DFT-PBE run on ordered W0.5Mo0.5Al5 (P312), (10-10)-plane biaxial strain: -2% finished: density of states within about 0.4 eV of the Fermi energy = 0.193 states/eV per atom, energy relative to the unstrained structure = 11.18 meV atom⁻¹, ⟨σ∥⟩ (tension positive) = -5.951 GPa
r²SCAN+rVV10 run on Al2NP (P-6m2) finished: effective mass of electrons = 0.16 mₑ